Computed values

hybrid DFT (HSE06) gives the (100) surface of MoPtNi2 [I-4m2] (5.4 Å film) a calculated E_g of 0.0 eV. DFT (r2SCAN) predicts that Ga5BAs6 [Pm] (remark: doubtful: two programs disagree under PBEsol) has a density ρ of 5.296 g/cc.